Computed values

At the r2SCAN+rVV10 level, the reaction Al-O + NH3 → Al-NH2 + H-O of one molecule with one Al-O bond in amorphous phase of LaAlO3 (at one 1.79 Å bond picked as typical, with the attacked Al bonded to 4 O, and the leaving O to 2 Al and 1 La at angles of 93° and 126° to the bond, with the molecule beside it, before it reacts) (remark: a learned potential made the glass; other bonds change too) shows a distance of the departing oxygen atom from the attacked aluminum atom of 1.77 Å, an internuclear distance r between the attacked aluminum and the nitrogen of the attacking molecule of 3.63 Å, a N(molecule)–H(transferred) distance of 1.07 Å and a separation between the departing oxygen and the hydrogen being transferred of 4.17 Å.